1. ZrNiGe (space group No. 62), +2% uniaxial deformation along [010]: r2SCAN maximum first-shell bond length around zirconium 3.450 Å, mean lateral strain ε_lat -0.646 %
2. ZrTiTe₄ (space group No. 10), (100) in-plane biaxial strain of -1.2%: r2SCAN+D3(BJ) maximum first-shell bond length around zirconium 2.872 Å, strain component in the direction normal to (100) 0.735 %
3. HfZr₃S₃Se₅ (space group No. 8), at a pressure of 8 GPa: r2SCAN+D3(BJ) maximum first-shell bond length around zirconium 2.647 Å, relative volume change -13.79 %
4. ZrTi₃Se₁₂ (space group No. 8), -0.5% uniaxial deformation along [100]: HSE06+D3 maximum first-shell bond length around zirconium 2.864 Å, mean lateral strain ε_lat 0.058 %
5. ZrO2 (space group Pca21): HSE06 maximum first-shell bond length around zirconium 2.268 Å
6. Zr3NiO (space group Cmcm), -3% biaxial strain in the (001) plane: r2SCAN maximum first-shell bond length around zirconium 2.353 Å, strain component in the direction normal to (001) 2.357 %
7. Zr₂Co₂Li (space group No. 71): r2SCAN maximum first-shell bond length around zirconium 3.090 Å
8. HfTiZr₂O₂ (space group No. 1), at a pressure of 4.5 GPa: r2SCAN maximum first-shell bond length around zirconium 2.356 Å, relative volume change -2.395 %
9. Zr10CrW (space group P-1), +1.6% biaxial strain in the (001) plane: r2SCAN (remark: doubtful: the result may have an error that comes from the set-up or the analysis) maximum first-shell bond length around zirconium 3.679 Å
10. Zr₂Te (space group No. 63), (010) in-plane biaxial strain of -3%: r2SCAN maximum first-shell bond length around zirconium 3.183 Å, strain component in the direction normal to (010) 2.528 %
11. HfZr2S3Se3 (space group Cm), -0.8% biaxial strain in the (001) plane: r2SCAN+D3(BJ) maximum first-shell bond length around zirconium 2.685 Å, strain component in the direction normal to (001) 0.362 %
12. Zr₆CN₅ (space group No. 12), -2% uniaxial deformation along [010]: r2SCAN maximum first-shell bond length around zirconium 2.350 Å, mean lateral strain ε_lat 0.495 %
13. ZrNb2Pt (space group Ama2), at 6 GPa: r2SCAN maximum first-shell bond length around zirconium 3.216 Å, relative volume change -2.910 %
14. Pb₃ZrTiRuO₉ (space group No. 38), (100) in-plane biaxial strain of +2.4%: r2SCAN maximum first-shell bond length around zirconium 2.287 Å, strain component in the direction normal to (100) -1.641 %
15. Ta₃Zr₂Fe₂ (space group No. 12), (001) in-plane biaxial strain of +1.2%: r2SCAN maximum first-shell bond length around zirconium 2.668 Å, strain component in the direction normal to (001) -1.622 %
16. ZrTi₄Ir (space group No. 12), (001) in-plane biaxial strain of +2.25%: r2SCAN maximum first-shell bond length around zirconium 3.287 Å, strain component in the direction normal to (001) -1.826 %